Q: What does hybrid DFT (HSE06) give for Zr4PdPtNi2Si4 (space group Pm)?
A: The Zr-site bond length averaged over the 10 nearest neighbours is 2.808 Å.